At the HSEsol level, a (0001) film of NbCo3 (about 14 Å thick, with Rh for the outermost Co) shows a work function of 5.40 eV.
At the DFT (LDA) level, the (11-20) surface of UCu2P2 (P-3m1) (5.8 Å film) shows a work function of 3.95 eV.
According to r²SCAN+rVV10, an isolated sheet of Hf2ZrTiTe8 (C2/m, No. 12) (N = 2 layers) has a work function of 4.96 eV.
According to DFT-HSE06, the (010) surface of Y6GaTe5 (C2/m) (6.4 Å film) has a work function of 2.96 eV.